First-principles data

reaction AlCpCl2* → AlCpCl* + Cl* on Al/Ni-terminated NiAl(110) by rev-vdW-DF2 → Al-Cl separation at the saddle point for the dissociating bond 2.79 Å, absolute value of the transition-state imaginary frequency, frozen slab 46 cm⁻¹, net adsorbate charge at the transition state from Bader analysis -0.38 e, zero-point energy correction to the forward activation energy -0.02 eV
the reaction AlClF* → AlF* + Cl* on Al/Co-terminated CoAl(110) by rev-vdW-DF2 → Al-Cl separation at the saddle point for the dissociating bond 2.59 Å, absolute value of the transition-state imaginary frequency, frozen slab 81 cm⁻¹, net adsorbate charge at the transition state from Bader analysis 0.18 e, zero-point energy correction to the forward activation energy -0.01 eV
Al(CH3CH(CH2)CH3)2Cl → Al(CH3CH(CH2)CH3)2 + Cl (all species adsorbed, Al3Ta(110), Al termination) by rev-vdW-DF2 → Al-Cl separation at the saddle point for the dissociating bond 3.85 Å, absolute value of the transition-state imaginary frequency, frozen slab 20 cm⁻¹, net adsorbate charge at the transition state from Bader analysis -1.11 e, zero-point energy correction to the forward activation energy -0.01 eV
dissociation of adsorbed Al(N(CH3)2)Cl into adsorbed Al(N(CH3)2) and adsorbed Cl on the Al-terminated RuAl(100) surface by rev-vdW-DF2 → Al-Cl separation at the saddle point for the dissociating bond 3.48 Å, absolute value of the transition-state imaginary frequency, frozen slab 45 cm⁻¹, net adsorbate charge at the transition state from Bader analysis -1.16 e, zero-point energy correction to the forward activation energy -0.03 eV
Al(CH3)2Cl(a) → Al(CH3)2(a) + Cl(a) on the Cu(111) facet by rev-vdW-DF2 → Al-Cl separation at the saddle point for the dissociating bond 3.91 Å, absolute value of the transition-state imaginary frequency, frozen slab 54 cm⁻¹, net adsorbate charge at the transition state from Bader analysis -0.02 e, zero-point energy correction to the forward activation energy -0.03 eV
AlCl2(a) → AlCl(a) + Cl(a) on the Mo(111) facet by rev-vdW-DF2 → Al-Cl separation at the saddle point for the dissociating bond 3.71 Å, absolute value of the transition-state imaginary frequency, frozen slab 47 cm⁻¹, net adsorbate charge at the transition state from Bader analysis -0.43 e, zero-point energy correction to the forward activation energy -0.01 eV
formation of surface-bound Al(acac) and one Cl adatom from Al(acac)Cl adsorbed on the Al/Ir-terminated (110) facet of IrAl, acac: acetylacetonate by rev-vdW-DF2 → Al-Cl separation at the saddle point for the dissociating bond 3.18 Å, absolute value of the transition-state imaginary frequency, frozen slab 20 cm⁻¹, net adsorbate charge at the transition state from Bader analysis 0.63 e, zero-point energy correction to the forward activation energy 0.00 eV
AlCl4(ads) → AlCl3(ads) + Cl(ads) on Al-terminated θ-phase CuAl2(001) by rev-vdW-DF2 → Al-Cl separation at the saddle point for the dissociating bond 3.85 Å, absolute value of the transition-state imaginary frequency, frozen slab 43 cm⁻¹, net adsorbate charge at the transition state from Bader analysis -1.97 e, zero-point energy correction to the forward activation energy -0.01 eV